First-principles data

Formula	Space group	System	Theory	Remark	Result
ruthenium tantalum niobium nitride Ru$_2$TaNbN$_4$	P3m1, #156	on the lattice of Ti2TaNbN4	DFT-PBEsol	-	density of states within about 0.2 eV of the Fermi level 0.572 states/eV per atom
TiTaRu2	Cmcm	-	DFT (LDA)	doubtful: the average over energy may be far from the value at the Fermi level itself, and can even change the other way	density of states within about 0.2 eV of the Fermi level 1.060 states/eV per atom
Ti-Co compound Ti$_3$Co	P6$_3$/mmc, #194	-	DFT-HSE06	-	density of states within about 0.2 eV of the Fermi level 0.875 states/eV per atom
iridium palladium nickel germanide IrPd$_2$NiGe$_2$	P-4m2, #115	-	DFT-r2SCAN	-	density of states within about 0.2 eV of the Fermi level 0.338 states/eV per atom; Drude plasma energy (mean over directions) 4.079 eV; Drude plasma energy (in the basal plane) 4.327 eV; Drude plasma energy (along c) 3.530 eV; resistivity times mean free path, ρλ (mean over directions) 16.05 10⁻¹⁶ Ω m²; resistivity times mean free path, ρλ (in the basal plane) 14.32 10⁻¹⁶ Ω m²
barium palladium antimonide BaPdSb	P-6m2, #187	on the lattice of BaPdAs	DFT-r2SCAN	-	density of states within about 0.2 eV of the Fermi level 0.518 states/eV per atom; mean Fermi velocity 5.393 10⁵ m/s; Drude plasma energy (mean over directions) 4.531 eV; Drude plasma energy (in the basal plane) 5.450 eV; Drude plasma energy (along c) 1.474 eV; resistivity times mean free path, ρλ (mean over directions) 17.91 10⁻¹⁶ Ω m²
magnesium yttrium silicide Mg$_2$YSi$_2$	P4/mmm, #123	+1.6% biaxial strain in the (001) plane, other dimensions held	DFT-PBEsol	-	density of states within about 0.2 eV of the Fermi level 0.353 states/eV per atom; energy relative to the unstrained cell 5.343 meV/atom; mean in-plane stress, positive in tension 2.602 GPa
hafnium tungsten nitride Hf$_2$WN$_3$	Immm, #71	-	r2SCAN-L	-	density of states within about 0.2 eV of the Fermi level 0.322 states/eV per atom
Pd-Cu-Zn compound PdCuZn$_2$	Fm-3m, #225	on the lattice of PdCuAl2	DFT-r2SCAN	-	density of states within about 0.2 eV of the Fermi level 0.296 states/eV per atom; mean Fermi velocity 11.74 10⁵ m/s; Drude plasma energy (mean over directions) 9.075 eV; resistivity times mean free path, ρλ (mean over directions) 7.210 10⁻¹⁶ Ω m²